First-principles data

Compound & Symmetry & Case & Functional & Remark & Result & experiment \\
\hline
Ag2AlY & P63/mmc & - & PBEsol & - & theoretical band gap 0.00 eV & - \\
ReIr5 & Cmmm & -1.5% biaxial strain in the (001) plane & OFR2 & - & volume 13.9 Å³/atom & - \\
Cr4V3W5 & Imm2 & - & r2SCAN & - & mean distance from Cr to its 8 nearest neighbours 2.608 Å & - \\
ordered Mg0.75Hg0.25O & P3m1 & - & PBEsol+U & - & volume 13.1 Å³/atom & - \\
Ca2Ag2Al & Immm & - & HSE06 & - & density of states within about 0.2 eV of the Fermi level 0.376 states/eV per atom & - \\
V3Si & Pm-3m & - & HSE06 & doubtful: it includes the strain energy of another functional's geometry & formation energy -0.45 eV/atom & V3Si (Pm-3n): formation enthalpy -36.9 kcal/mol (298 K) \\
Cu3PS4 & I-42m & - & evGW0@r2SCAN & - & theoretical smallest direct gap 1.967 eV & - \\
Ta4GaSiN2 & P-6m2 & - & PET-OMat-S (machine-learned potential) & without LO-TO splitting & highest zone-center phonon 600 cm-1 & - \\
CuZr2N & R3m & - & PBEsol & - & elastic constant C13 97.75 GPa; elastic constant C33 223.5 GPa; elastic constant C44 27.80 GPa; Drude plasma energy (mean over directions) 2.655 eV; Drude plasma energy (in the basal plane) 2.876 eV; Drude plasma energy (along c) 2.148 eV & - \\
Cu2GePSr & I4mm & - & BEEF-vdW & doubtful: it includes the strain energy of another functional's geometry & formation energy -0.45 eV/atom & - \\
Ca2NI & P63/mmc & +1% biaxial strain in the (10-10) plane & HSE06 & - & theoretical smallest direct gap 3.414 eV & - \\
Ge2Mo3SiTi3 & P-62m & -1% axial strain in the [0001] direction & r2SCAN & without LO-TO splitting & highest zone-center phonon 452 cm-1 & - \\
GeSc & P21/m & - & SevenNet-0 (machine-learned potential) & - & volume 19.4 Å³/atom & - \\
ordered GeS1.5Se0.5 & Pm & - & HSE06 & doubtful: it includes the strain energy of another functional's geometry & formation energy -0.19 eV/atom & - \\
RhSiY2 & Amm2 & - & vdW-DF3-opt2 & - & density of states within about 0.2 eV of the Fermi level 0.709 states/eV per atom; mean Fermi velocity 3.013 10⁵ m/s & - \\
C2InPTa4 & P-6m2 & - & HSEsol & - & density of states within about 0.2 eV of the Fermi level 0.336 states/eV per atom & - \\
Cr3V2 & I4/mmm & under biaxial strain of +1% in the (110) plane, other dimensions fixed & r2SCAN & - & mean distance to the nearest neighbour 2.478 Å; shortest distance from Cr to its first shell of neighbours 2.445 Å; longest distance from Cr to its first shell of neighbours 2.557 Å & - \\
ClCs2I3Sr & Immm & - & PBEsol & without LO-TO splitting & highest zone-center phonon 246 cm-1 & - \\
AsBr6CsLi2 & R-3 & - & r2SCAN & doubtful & electron effective mass 0.98 m_e & - \\
Al4Mo3Rh & Cmmm & - & PET-OMat-S (machine-learned potential) & - & shear modulus (Hill average) 63.34 GPa; Young's modulus (Hill average) 169.2 GPa; Poisson's ratio (Hill average) 0.335; longitudinal speed of sound in a polycrystal 6.077 km/s; transverse speed of sound in a polycrystal 3.026 km/s; elastic Debye temperature 410.2 K & - \\
Co2Pd5Pt & I4/mmm & - & r2SCAN+rVV10 & - & magnetic moment 0.82 μB/atom & - \\
BaNa2O2 & P-3m1 & - & BEEF-vdW & - & elastic constant C33 91.32 GPa; elastic constant C44 36.34 GPa; Poisson's ratio (Hill average) 0.256; longitudinal speed of sound in a polycrystal 4.885 km/s; transverse speed of sound in a polycrystal 2.797 km/s; elastic Debye temperature 355.7 K & - \\
Ba2AgAuAsP & Cm & - & PET-OMat-S (machine-learned potential) & - & shear modulus (Hill average) 29.07 GPa; Young's modulus (Hill average) 73.44 GPa; highest zone-centre vibration of the computed cell 238.2 cm⁻¹; energy of mixing from Ba2Ag2AsP and Ba2Au2AsP in the P-6m2 structure 1.773 meV/atom; Poisson's ratio (Hill average) 0.263; longitudinal speed of sound in a polycrystal 3.619 km/s & - \\
Ga5RhSc & P4/mmm & - & HISS & - & theoretical band gap 0.00 eV & - \\
MgO6Sr2Te & C2/m & - & r2SCAN & - & volume 12.4 Å³/atom & - \\
BiPTe & C2/m & under an applied pressure of 1 GPa & HSE06+D3(BJ) & doubtful & theoretical band gap 0.00 eV & - \\
Ba2O6SnZr & Fm-3m & - & MS2 & doubtful: it includes the strain energy of another functional's geometry & formation energy -2.89 eV/atom & - \\
F6LuW & Fm-3m & - & r2SCAN & - & formation energy -3.00 eV/atom & - \\
BBi2GaIn2Sb2 & Pmm2 & - & HISS & - & density of states within about 0.2 eV of the Fermi level 0.028 states/eV per atom & - \\
BLi & P63/mmc & - & HSE06 & without LO-TO splitting & highest zone-center phonon 1403 cm-1 & - \\
In6Al2O & Fm-3m & on the lattice of Sc6Al2O & HSE06 & - & theoretical band gap 0.00 eV & - \\
PbCdSn2Te4 & P2/m & -2.4% uniaxial strain along [001] & r2SCAN & - & lowest optical phonon at the zone centre (negative if imaginary) 13.93 cm⁻¹ & - \\